When spinel iron orthogermanate is calculated with PBE+U, the theoretical energy gap is 1.45 eV. When it is measured, the optical gap is 2.3 eV (spinel, single crystal, approximate, optical absorption edge). We ran optB88-vdW on CeRh3 [Pm-3m] and found that its magnetization M is 0.00 μB per atom.